DFT results

* CaO (Pm-3m): rSCAN harmonic mean of the directional hole effective masses 0.749 m0
* tetragonal SrCuSeF (No. 129): r2SCAN (remark: doubtful) harmonic mean of the directional hole effective masses 0.772 m0
* monoclinic antimony(III) oxide (Sb2O3) (No. 11): LDA (VWN) (remark: doubtful) harmonic mean of the directional hole effective masses 1.365 m0
* HgIn2Se4 (I-4): PBEsol+D3 harmonic mean of the directional hole effective masses 0.132 m0
* orthorhombic LaTlS2 (No. 74): HSE06 harmonic mean of the directional hole effective masses 0.584 m0
* Y2SiCrO8 (I-4): MGGAC (remark: doubtful) harmonic mean of the directional hole effective masses 4.291 m0
* beta-krypton difluoride, at 8 GPa: MGGAC harmonic mean of the directional hole effective masses 1.520 m0
* GaPbIO6 (P312): TASK harmonic mean of the directional hole effective masses 0.679 m0
* monoclinic C10H8BrN3O2 (No. 11), +2% biaxial strain in the (001) plane: r2SCAN (remark: doubtful: the k-points may have missed a band edge, or a crossing of bands) harmonic mean of the directional hole effective masses 5.239 m0
* monoclinic SbAs5S3Se6 (No. 8): r2SCAN+D3(BJ) harmonic mean of the directional hole effective masses 0.369 m0
* orthorhombic potassium niobate (KNbO3) (No. 38), at 5 GPa: r2SCAN (remark: doubtful) harmonic mean of the directional hole effective masses 1.461 m0
* α-nickel molybdate: r2SCAN+rVV10 (remark: doubtful) harmonic mean of the directional hole effective masses 2.757 m0
* C7H6N4O (P-1): r2SCAN+D3(BJ) (remark: doubtful) harmonic mean of the directional hole effective masses 4.765 m0
* C8H7BrO2 (P-1), at 8 GPa: r2SCAN+D3(BJ) (remark: doubtful) harmonic mean of the directional hole effective masses 1.811 m0
* triclinic iodine trichloride (ICl3) (No. 2), at 1.5 GPa: rev-vdW-DF2 harmonic mean of the directional hole effective masses 2.084 m0
* monoclinic LiGaSTe (No. 9): EV93 (remark: doubtful) harmonic mean of the directional hole effective masses 0.628 m0
* monoclinic Ag2VPO6 (No. 12): HLE17 harmonic mean of the directional hole effective masses 3.677 m0
* orthorhombic Cs3SbO4 (No. 44): mBJ (remark: doubtful) harmonic mean of the directional hole effective masses 8.117 m0
* monoclinic ScBr2I (No. 12), -1.2% biaxial strain in the (001) plane: TASK (remark: doubtful) harmonic mean of the directional hole effective masses 0.969 m0
* monoclinic MgSn2I6 (No. 12): rev-vdW-DF2 harmonic mean of the directional hole effective masses 1.099 m0
* rhombohedral RbTaI6 (No. 166): LDA (remark: doubtful: the result may owe much to the strain of another method's geometry) harmonic mean of the directional hole effective masses 1.411 m0
* monoclinic MgCd2Zn3Te6 (No. 8), -1.5% biaxial strain in the (010) plane: r2SCAN harmonic mean of the directional hole effective masses 0.281 m0, strain-induced change in total energy 3.790 meV per atom, mean in-plane stress (negative in compression) -1.197 GPa
* triclinic C6H16Al2Cl4N2 (No. 2), at 1.5 GPa: GLLB-SC harmonic mean of the directional hole effective masses 3.001 m0
* trigonal AlSiO3 (No. 162), +2% uniaxial strain along [1-100]: r2SCAN harmonic mean of the directional hole effective masses 0.852 m0, strain-induced change in total energy 4.313 meV per atom, axial stress under uniaxial loading (tensile positive) 6.358 GPa
* monoclinic C18H8N4O2 (No. 12), at 2 GPa: rVV10 harmonic mean of the directional hole effective masses 1.697 m0
* Zr3Pt2NiSi3 (P3m1), on the lattice of Ti3Pt2NiSi3: WC harmonic mean of the directional hole effective masses 1.271 m0
* triclinic Ga4Al3As7 (No. 1): PBEsol harmonic mean of the directional hole effective masses 0.144 m0, total energy with respect to the C2 configuration with 62% unlike-atom pairs -0.232 meV per atom
* trigonal SrRhO6Br (No. 149): r2SCAN harmonic mean of the directional hole effective masses 1.959 m0, G_VRH 50.47 GPa, E_Hill 130.7 GPa, elastic stiffness c11 232.5 GPa, elastic stiffness c12 109.8 GPa
* triclinic ordered In0.5Ga0.5BN2 (No. 1): PBEsol harmonic mean of the directional hole effective masses 0.491 m0
* rhombohedral ScSbGa2O6 (No. 146): PBEsol (remark: doubtful) harmonic mean of the directional hole effective masses 5.232 m0
* monoclinic ordered Sn0.75Si0.25SSe (No. 10), -0.75% biaxial strain in the (100) plane: mBJ harmonic mean of the directional hole effective masses 0.539 m0
* tetragonal yttrium niobate (No. 88), -2% biaxial strain in the (001) plane: mBJ (remark: doubtful) harmonic mean of the directional hole effective masses 2.376 m0